DFT results

Formula	Space group	Case	Theory	E_vac − EF [eV]
La3ScSe	P4/nmm	(001) surface	r2SCAN+rVV10	3.2
AlAg2Zr2	P4/mbm, No. 127	(3 1 0) facet	r²SCAN	4.1
CaRh3Zn2	P6/mmm	(20-21) surface	PBEsol	4.1
Al2TiSi	I-4m2, No. 119	(1 1 0) facet	r²SCAN	4.0